Computed values

With r2SCAN+rVV10, we obtain for an N atom (in a molecule with no bond to the surface; bonded to H and 2 C) of intact adsorbed imidazole on amorphous SiO2 surface with OH at an areal density of 4.1 nm⁻² (adsorbate coverage of 0.69 per nm²) (remark: one small patch, and a learned potential made the glass; the surface is metastable, as it has a lower form) a d(N–H) of 1.01 angstrom, a length of the shortest nitrogen–carbon bond of 1.35 angstrom, a longest N–C bond length of 1.37 angstrom and a height relative to the topmost heavy atom of the surface before adsorption of -0.7 angstrom.
With r2SCAN+rVV10, we obtain for a surface N atom (bonded to H and Si, and to Hf of the adsorbate; 0.1 Å above the adsorbate-free surface's top heavy atom; one of 2 alike) beside the adsorbed product of the step N-H* + N-Hf(NEtMe)3* → (N)2Hf(NEtMe)2* + HNEtMe (earlier: Hf(NEtMe)4 binds at N-H and loses NEtMe as HNEtMe) on β-Si3N4 (0001) with surface densities of 6.0 nm⁻² for NH2 and 6.0 nm⁻² for NH (adsorbate coverage of 0.67 per nm²) (remark: the product may have lower forms) a d(N–H) of 1.01 angstrom, a d(N–Si) of 1.70 angstrom and a N–Hf bond length to the adsorbate of 2.10 angstrom.